GFN1-xTB (tight binding) run on ordered W0.875Mo0.125 in P-4m2, -3% strain applied along the [110] axis finished: strain energy E_s = 7.233 meV per atom, longitudinal stress in uniaxial tension (+) or compression (−) = -4.014 GPa
LDA run on Sn3SSe2 in Cmmm, applied [100]–[001] shear of +2.4% finished: strain energy E_s = 0.943 meV per atom, τ = 0.506 GPa
GGA-PBE run on lithium scandium tetrafluoride in R-3m, applied [0001]–[1-100] shear of +4.5% finished: strain energy E_s = 2.499 meV per atom, τ = 1.587 GPa
GGA-PBE run on Ba2HfPbO6 in P4/mmm, +3% uniaxial strain along [100] finished: strain energy E_s = 8.523 meV per atom, longitudinal stress in uniaxial tension (+) or compression (−) = 5.744 GPa